Calculated properties

Q: What does HSE06@PBE give for SrFCl (11-20) [P6<sub>3</sub>/mmc] (slab thickness = 4.1 Å)?
A: The ionization energy is 8.8 eV.

Task: estimate the PBE+D3(BJ) result for orthorhombic Ca<sub>3</sub>NAs (001) (slab thickness = 13.3 Å).
Answer: ionization energy 2.0 eV